Computed values

According to r²SCAN, TlAgSe (space group Pnma, No. 62) has an electronic contribution to the dielectric constant from r2SCAN of 13.58. According to r²SCAN, bismuth orthoborate (BiBO3) (space group Pna2_1, No. 33) has an electronic contribution to the dielectric constant from r2SCAN of 4.40. At the r²SCAN level, Sr2CuO2I (space group R-3m) shows an electronic contribution to the dielectric constant from r2SCAN of 3.90. According to r²SCAN, hexagonal barium metatitanate has an electronic contribution to the dielectric constant from r2SCAN of 5.45. Experimentally, BaTiO3 (P4mm) has an electronic permittivity of 5.8 (from n squared). According to r²SCAN, ordered ReSe1.5S0.5 (space group P-1, No. 2) has an electronic contribution to the dielectric constant from r2SCAN of 11.58. At the r²SCAN level, NaZn(CO3)(OH) (space group Pc, No. 7) shows an electronic contribution to the dielectric constant from r2SCAN of 2.60. At the r²SCAN level, NaBe(CO3)(OH) (space group P21) shows an electronic contribution to the dielectric constant from r2SCAN of 2.37. According to r²SCAN, cubic perovskite barium zirconium oxide has an electronic contribution to the dielectric constant from r2SCAN of 4.48. Measurements on it find an electronic permittivity of 4.